Computed values

Re segregated at the Σ5 (310)[001] symmetric tilt grain boundary in bcc W, W substitutional site, 1.2 Å off the boundary plane, 1 solute/0.79 nm²
functional: DFT-r2SCAN
remark: this method missed its lab check
segregation energy from a substitutional site in bulk W (negative if bound): -0.40 eV